We ran DFT (PBEsol) on Ca-doped tetragonal (P42/nmc) HfO<sub>2</sub> with Ca on 3.12% of cation sites and compensating vacancies on 1.56% of O sites (on a (111) polar-phase template at +3% epitaxial strain, in its own energetically favored orientation, one Hf<sub>31</sub>CaO<sub>63</sub> quasirandom configuration) (remark: the same calculation in r2SCAN+rVV10 missed its lab check; the tetragonal cell is distorted, and is tetragonal only on average) and found that its relative energy with respect to the ferroelectric Pca2_1 film is 9.8 meV per formula unit.
We ran HSE06 on r2SCAN+rVV10 geometries on Pbca-HfO<sub>2</sub> (antipolar orthorhombic polymorph) (film constrained in plane to the (111) net of the polar phase, biaxially strained by +3%, in its own energetically favored orientation) (remark: not checked against measurements) and found that its relative energy with respect to the ferroelectric Pca2_1 film is 5.8 meV per formula unit.
We ran r2SCAN+rVV10 on La-doped tetragonal (P42/nmc) Hf<sub>0.5</sub>Zr<sub>0.5</sub>O<sub>2</sub> with La on 6.25% of cation sites and compensating vacancies on 1.56% of O sites (on a (001) polar-phase template at -1% epitaxial strain, in its own energetically favored orientation, one Hf<sub>15</sub>Zr<sub>15</sub>La<sub>2</sub>O<sub>63</sub> quasirandom configuration) (remark: this method missed its lab check) and found that its relative energy with respect to the ferroelectric Pca2_1 film is 22.4 meV per formula unit.
We ran DFT-LDA on polar orthorhombic (Pca21) HfO2 with Ti on 6.25% of the cation sites (clamped to the polar phase's (111) plane at +1% biaxial strain, in its own lowest orientation, one quasi-random Hf30Ti2O64 cell) (remark: not checked against measurements) and found that its relative energy with respect to the ferroelectric Pca2_1 film is 0.0 meV per formula unit.